DFT results

r2SCAN+rVV10 gives N-doped antipolar Pbca Hf$_{0.5}$Zr$_{0.5}$O$_2$ (3.12% of anion sites) with charge-compensating vacancies on 1.56% of the O sites (epitaxial constraint: polar phase (111), biaxial strain +2%, orientation of lowest energy for this phase, 1 SQS, Hf$_{16}$Zr$_{16}$O$_{61}$N$_2$) an effective coordination number of Hf of 6.7, an average bond length of Hf of 2.148 angstrom, an effective coordination number of Zr of 6.7, an average bond length of Zr of 2.164 angstrom, an effective coordination number of O of 3.4 and an average bond length of O of 2.155 angstrom.
r2SCAN+rVV10 predicts that Hf$_{0.5}$Zr$_{0.5}$O$_2$ in the polar orthorhombic phase (space group Pca2_1, No. 29) with uncompensated V_O on 1.56% of O sites (epitaxial constraint: polar phase (111), biaxial strain 0%, orientation of lowest energy for this phase, 1 SQS, Hf$_{16}$Zr$_{16}$O$_{63}$) has an effective coordination number of Hf of 6.8, an average bond length of Hf of 2.133 angstrom, an effective coordination number of Zr of 6.5, an average bond length of Zr of 2.143 angstrom, an effective coordination number of O of 3.4 and an average bond length of O of 2.137 angstrom.
r2SCAN+rVV10 gives calcium and hafnium co-doped Al$_{0.67}$Sc$_{0.33}$N, rocksalt phase, at 4.17% and 4.17% of the cation sites, respectively (fully relaxed Al$_{28}$Sc$_{16}$Hf$_2$Ca$_2$N$_{48}$ supercell, one special quasi-random structure) an effective coordination number of Hf of 5.9, an average bond length of Hf of 2.158 angstrom, an effective coordination number of N of 5.7 and an average bond length of N of 2.119 angstrom.
r2SCAN+rVV10 predicts that the Ruddlesden-Popper phase Ba$_3$Hf$_2$O$_7$ ((001) film, ε$_{biax}$ = -2%, Ccce) (remark: not checked against measurements; its symmetry isn't settled) has an effective coordination number of Hf of 5.9, a maximum displacement of hafnium atoms from their ideal sites of 0.02 angstrom and a maximum displacement of oxygen atoms from their ideal sites of 0.05 angstrom.